Calculated properties

formula & symmetry & system & method & remark & result & expt. \\
\hline
β-Si$_{3}$N$_{4}$ & #176 & uniaxial strain ε = -1.6% along [0001] & DFT (PBEsol) & - & a 7.650 Å; unit-cell parameter c 2.864 Å; crystallographic density D$_{x}$ 3.210 g/cc; average nearest-neighbour interatomic distance 1.730 Å; shortest center-to-vertex distance in the N coordination polyhedron 1.729 Å; longest center-to-vertex distance in the N coordination polyhedron 1.740 Å & unstrained Si3N4 (β, P63/m): a = 7.608, c = 2.911 Å, density = 3200 kg/m³ \\
monoclinic SrV$_{2}$MoO$_{8}$ & #12 & ε$_{biax}$ = -1.5% in the (010) plane & DFT (r2SCAN) & - & net magnetic moment μ 0.17 μB/atom & - \\
β-Ta$_{2}$N & - & uniaxial strain ε = +1.2% along [1$\bar{1}$00] & rev-vdW-DF2 & - & computed energy band gap 0.00 eV & unstrained Ta2N (phase not stated): band gap = 0 eV (metallic, no gap) \\
In4GaPAs4 & Imm2 & - & DFT (PBEsol) & - & θ$_{D}$ from the mean sound velocity 261.8 K & - \\
cubic Ca$_{2}$ScAuS$_{6}$ & #225 & - & PET-OMat-S (machine-learned potential) & without LO-TO splitting & maximum zone-center phonon frequency (no LO-TO splitting) 408 cm-1 & - \\
BaLuCuCoO5 & P4mm & - & DFT (PBEsol) & - & net magnetic moment μ 0.02 μB/atom & - \\
TaCoNi2O6 & R3 & - & DFT (PBEsol) & - & DOS near E$_{F}$ (about ±0.2 eV) 0.678 states/eV per atom; spin polarization around the Fermi energy -85.15 %; largest local spin magnetic moment μ$_{spin}$ 2.620 μ_B & - \\
trigonal TaSi$_{2}$C$_{3}$ & #156 & - & rev-vdW-DF2 & - & ΔH$_{f}$ 0.48 eV per atom & - \\
tetragonal ordered Si$_{0.3}$Ge$_{0.7}$ & #119 & uniaxial strain ε = +2.4% along [100] & DFT (r2SCAN) & - & cell volume per atom 22.3 Å^3/atom & - \\
MnPtCu2 & P4/mmm & at 2.5 GPa & DFT (LDA) & - & cell volume per atom 12.3 Å^3/atom & - \\
orthorhombic TaVGe & #74 & - & DFT (r2SCAN) & - & a 4.943 Å; unit cell dimension b 5.166 Å; unit-cell parameter c 7.044 Å; crystallographic density D$_{x}$ 11.24 g/cc; average nearest-neighbour interatomic distance 2.631 Å; shortest center-to-vertex distance in the Ge coordination polyhedron 2.509 Å & - \\
rhombohedral As$_{2}$S$_{2}$Se & #160 & ε$_{biax}$ = +1% in the (0001) plane & HSE06+D3 & - & strain along the (0001) plane normal -0.796 % & - \\
monoclinic CoRuAs$_{2}$ & #11 & - & DFT (r2SCAN) & - & DOS near E$_{F}$ (about ±0.2 eV) 0.328 states/eV per atom & - \\
orthorhombic TaCoNiAl$_{5}$ & #25 & - & MACE-MPA-0 (machine-learned potential) & - & Voigt–Reuss–Hill shear modulus 70.04 GPa; Hill Young's modulus E$_{H}$ 181.3 GPa; Poisson's ratio (Hill) 0.294; longitudinal wave speed c$_{L}$ in a polycrystal 6.102 km s⁻¹; S-wave velocity of the polycrystalline material 3.294 km s⁻¹; θ$_{D}$ from the mean sound velocity 454.9 K & - \\
orthorhombic Li$_{3}$TaNb$_{2}$Co$_{3}$Al$_{3}$ & #44 & 33% unlike-species pairs, Imm2 ordering & DFT (PBEsol) & doubtful & largest local spin magnetic moment μ$_{spin}$ 0.032 μ_B & - \\
CdI2-type ZrSe$_{2}$ & - & under an applied pressure of 0.5 GPa & rVV10 & - & cell volume per atom 25.8 Å^3/atom & - \\
rhombohedral NbSnPtTe$_{6}$ & #146 & - & optB88-vdW & - & cell volume per atom 31.1 Å^3/atom & - \\
tetragonal CHN & - & under an applied pressure of 2 GPa & HSE06+D3 & - & cell volume per atom 11.4 Å^3/atom & - \\
trigonal MgP$_{2}$O$_{6}$ & #162 & using the MgAs$_{2}$O$_{6}$ cell parameters & DFT (PBEsol) & - & K$_{0}$ 85 GPa & - \\
tetragonal LiNa$_{2}$AgO$_{2}$ & #139 & - & DFT (r2SCAN) & - & ΔH$_{f}$ -1.24 eV per atom & - \\
cubic CsMnC$_{3}$N$_{3}$ & #225 & uniaxial strain ε = -0.75% along [111] & DFT (r2SCAN) & - & DOS near E$_{F}$ (about ±0.4 eV) 0.212 states/eV per atom; spin polarization around the Fermi energy -100 %; largest local spin magnetic moment μ$_{spin}$ 1.488 μ_B & - \\
orthorhombic HfZrV$_{6}$Ge$_{4}$ & #38 & - & DFT (PBEsol) & - & ΔH$_{f}$ -0.49 eV per atom & - \\
RbPbRhF6 & F-43m & at 2 GPa & hybrid DFT (HSE06) & - & a 8.073 Å; crystallographic density D$_{x}$ 6.432 g/cc; average nearest-neighbour interatomic distance 2.157 Å; shortest center-to-vertex distance in the Rh coordination polyhedron 1.958 Å; longest center-to-vertex distance in the Rh coordination polyhedron 1.958 Å; relative volume change -4.167 % & - \\
cubic Sr$_{3}$WO$_{6}$ & #225 & - & DFT (r2SCAN) & - & cell volume per atom 15.5 Å^3/atom & - \\